Calculated properties

unsupported 8-cation-layer HfO₂ (112) slab cleaved from the tetragonal P42/nmc phase, Miller indices referred to a 3.6 × 3.6 × 5.2 Å cell, 4 H₂O adsorbed per 36 Å² surface cell on each side by r2SCAN+rVV10 (remark: not checked against measurements; it may have no barrier to the lower form; only metastable) -> ⟨M–H₂O⟩ bond length for surface H₂O on 1 metal center 2.37 Å, mean QTAIM charge of surface H₂O with 1 nearest-neighbour cation -0.02 e